DFT results

Crystal, Space group, Theory, Remark, Result
Co₂RhTa, "P4/mmm, tetragonal", PBEsol, -, lowest optical phonon at the zone centre (negative if imaginary) 139.1 cm⁻¹
ZnSnS3, R-3, PBEsol, -, lowest optical phonon at the zone centre (negative if imaginary) 65.01 cm⁻¹; mean electronic relative permittivity 7.964; long-wavelength refractive index (mean over directions) 2.822
Al₂Cu₃Co₃Ni₂, "Pm, monoclinic", MACE-MPA-0 (machine-learned potential), -, lowest optical phonon at the zone centre (negative if imaginary) 79.34 cm⁻¹
OsLaSbO₆, "P312, trigonal", optPBE-vdW, -, lowest optical phonon at the zone centre (negative if imaginary) 106.9 cm⁻¹
C15 ZrCo2, Fd-3m, EAM (force field), -, lowest optical phonon at the zone centre (negative if imaginary) 105.1 cm⁻¹
ZnMg₂Li₉O₃, "P3̄m1, trigonal", MACE-MPA-0 (machine-learned potential), -, lowest optical phonon at the zone centre (negative if imaginary) 77.56 cm⁻¹
CuAg₂SiSe₄, "I4̄2m, tetragonal", SevenNet-0 (machine-learned potential), -, lowest optical phonon at the zone centre (negative if imaginary) 38.74 cm⁻¹
KBi2NbO6, R3, MACE-MPA-0 (machine-learned potential), -, lowest optical phonon at the zone centre (negative if imaginary) 67.13 cm⁻¹
Al₄InP₄As, "Imm2, orthorhombic", SevenNet-l3i5 (machine-learned potential), -, lowest optical phonon at the zone centre (negative if imaginary) 63.76 cm⁻¹
TaAu5, P4/mmm, PET-OMat-S (machine-learned potential), -, lowest optical phonon at the zone centre (negative if imaginary) 30.65 cm⁻¹
IrSeF, "P3m1, trigonal", LDA, doubtful: it relaxed to a cell whose proportions differ from the given one's by over 8%, lowest optical phonon at the zone centre (negative if imaginary) 212.8 cm⁻¹
Sn₂CoLi₄S₇, "C2, monoclinic", MACE-MPA-0 (machine-learned potential), -, lowest optical phonon at the zone centre (negative if imaginary) 67.28 cm⁻¹